Computed values

C$_{14}$H$_{10}$N$_{8}$S$_{2}$ (P$\bar{1}$) / r2SCAN + SOC / valence-band spin splitting Δ$_{v}$ 0.00 meV / valence-band linear Rashba/Dresselhaus spin-splitting coefficient 0.00 eV Å / spin-splitting energy ΔE (CB) 0.00 meV / linear spin-splitting coefficient of the conduction band 0.00 eV Å
K2MoI4O14 (C2/c) / r2SCAN + SOC / valence-band spin splitting Δ$_{v}$ 0.00 meV / valence-band linear Rashba/Dresselhaus spin-splitting coefficient 0.00 eV Å / spin-splitting energy ΔE (CB) 0.00 meV / linear spin-splitting coefficient of the conduction band 0.00 eV Å
Ba$_{3}$Cl$_{3}$N (C2/m) / r2SCAN + SOC / valence-band spin splitting Δ$_{v}$ 0.00 meV / valence-band linear Rashba/Dresselhaus spin-splitting coefficient 0.00 eV Å / spin-splitting energy ΔE (CB) 0.00 meV / linear spin-splitting coefficient of the conduction band 0.00 eV Å
Cu3TaS4 (Pmn21) / r2SCAN + SOC / valence-band spin splitting Δ$_{v}$ 0.00 meV / valence-band linear Rashba/Dresselhaus spin-splitting coefficient 0.11 eV Å / spin-splitting energy ΔE (CB) 25 meV
SrCaCdO2Cl2 (Cm) / r2SCAN + SOC / valence-band spin splitting Δ$_{v}$ 2 meV / spin-splitting energy ΔE (CB) 0.00 meV
C$_{8}$H$_{20}$N$_{2}$O$_{9}$ (C2/c) / r2SCAN + SOC / valence-band spin splitting Δ$_{v}$ 0.00 meV / valence-band linear Rashba/Dresselhaus spin-splitting coefficient 0.00 eV Å / spin-splitting energy ΔE (CB) 0.00 meV / linear spin-splitting coefficient of the conduction band 0.00 eV Å
Cl$_{10}$Nb$_{2}$OTe$_{4}$ (P$\bar{1}$) / r2SCAN + SOC / valence-band spin splitting Δ$_{v}$ 0.00 meV / valence-band linear Rashba/Dresselhaus spin-splitting coefficient 0.00 eV Å / spin-splitting energy ΔE (CB) 0.00 meV / linear spin-splitting coefficient of the conduction band 0.00 eV Å
thallium rhodium tin oxide Tl$_{2}$Rh$_{2}$SnO$_{6}$ (C2/m) / r2SCAN + SOC / valence-band spin splitting Δ$_{v}$ 0.00 meV / valence-band linear Rashba/Dresselhaus spin-splitting coefficient 0.00 eV Å / spin-splitting energy ΔE (CB) 0.00 meV / linear spin-splitting coefficient of the conduction band 0.00 eV Å